## Cr2SiO4 in Fddd
r2SCAN+U results
remark: without scattering by spins
r2SCAN+U phonon thermal conductivity in the a direction at 600 K from Boltzmann transport theory: 6.59 W m-1 K-1
lattice thermal conductivity along the b axis at 600 K (BTE, r2SCAN+U): 3.14 W m-1 K-1
phonon thermal conductivity in the c direction at 600 K from the BTE with r2SCAN+U force constants: 9.14 W m-1 K-1
lattice thermal conductivity along the most conductive direction at 600 K (BTE, r2SCAN+U): 9.14 W m-1 K-1
r2SCAN+U BTE mean phonon thermal conductivity at 600 K neglecting phonon-isotope scattering: 6.31 W m-1 K-1

## GeNi2O4 in Fd-3m
r2SCAN+U results
remark: without scattering by spins
r2SCAN+U phonon thermal conductivity in the a direction at 600 K from Boltzmann transport theory: 16.27 W m-1 K-1
lattice thermal conductivity along the b axis at 600 K (BTE, r2SCAN+U): 16.27 W m-1 K-1
phonon thermal conductivity in the c direction at 600 K from the BTE with r2SCAN+U force constants: 16.27 W m-1 K-1
lattice thermal conductivity along the most conductive direction at 600 K (BTE, r2SCAN+U): 16.27 W m-1 K-1
r2SCAN+U BTE mean phonon thermal conductivity at 600 K neglecting phonon-isotope scattering: 16.51 W m-1 K-1

## Mg3NiO4 in Pm-3m
r2SCAN+U results
remark: without scattering by spins
r2SCAN+U phonon thermal conductivity in the a direction at 600 K from Boltzmann transport theory: 16.96 W m-1 K-1
lattice thermal conductivity along the b axis at 600 K (BTE, r2SCAN+U): 16.96 W m-1 K-1
phonon thermal conductivity in the c direction at 600 K from the BTE with r2SCAN+U force constants: 16.96 W m-1 K-1
lattice thermal conductivity along the most conductive direction at 600 K (BTE, r2SCAN+U): 16.96 W m-1 K-1
r2SCAN+U BTE mean phonon thermal conductivity at 600 K neglecting phonon-isotope scattering: 17.33 W m-1 K-1

## MgO3V in Cmcm
r2SCAN+U results
remark: without scattering by spins
r2SCAN+U phonon thermal conductivity in the a direction at 600 K from Boltzmann transport theory: 5.90 W m-1 K-1
lattice thermal conductivity along the b axis at 600 K (BTE, r2SCAN+U): 4.46 W m-1 K-1
phonon thermal conductivity in the c direction at 600 K from the BTE with r2SCAN+U force constants: 6.54 W m-1 K-1
lattice thermal conductivity along the most conductive direction at 600 K (BTE, r2SCAN+U): 6.54 W m-1 K-1
r2SCAN+U BTE mean phonon thermal conductivity at 600 K neglecting phonon-isotope scattering: 5.65 W m-1 K-1